single Sc atom on suspended single-layer 1T-HfSe₂ with one V_Se in the top face by HSE06+rVV10 on r2SCAN+rVV10 geometries (remark: the same calculation in r2SCAN+rVV10 missed its lab check; may not be converged) → ETS (through-sheet penetration, free atom = 0) -1.65 eV, ETS for penetration vs. adatom on the pristine sheet 1.91 eV
one N atom on suspended monolayer hexagonal BN with a tetravacancy of one B and its three bonded neighbours by r2SCAN+rVV10 (remark: r2SCAN+rVV10 missed the one such barrier measured; bonds of the sheet break open; changing places with one of the sheet's atoms may be far easier) → relative energy ΔE at the permeation TS (vs. free atom) -6.46 eV, relative energy at the transition state for passing through the sheet (reference ½ N₂) -1.69 eV, energy at the transition state for passing through, with respect to adsorption on the pristine sheet -6.28 eV
one Cl atom on free-standing monolayer 1H-MoS₂ with O in place of one S of the upper face by r2SCAN+rVV10 (remark: r2SCAN+rVV10 missed the one such barrier measured; bonds of the sheet break open; new bonds form within the sheet) → relative energy ΔE at the permeation TS (vs. free atom) 6.43 eV, relative energy at the transition state for passing through the sheet (reference ½ Cl₂) 7.72 eV, energy at the transition state for passing through, with respect to adsorption on the pristine sheet 7.25 eV
one H atom on free-standing graphene with a six-atom hole (one ring) whose 6 rim atoms are replaced by O by r2SCAN+rVV10 (remark: not checked against measurements; roughly relaxed, and needn't be a minimum or a saddle) → constrained energy at the widest channel's bottleneck relative to the free atom -0.05 eV
one P atom on free-standing monolayer 1H-WS₂ lacking two S atoms, one from each face and as near each other as possible by rev-vdW-DF2 on r2SCAN+rVV10 geometries (remark: r2SCAN+rVV10 missed the one such barrier measured; bonds of the sheet break open; partly strain, at r2SCAN+rVV10's lattice constant) → relative energy ΔE at the permeation TS (vs. free atom) -1.96 eV, energy at the transition state for passing through, with respect to adsorption on the pristine sheet -1.20 eV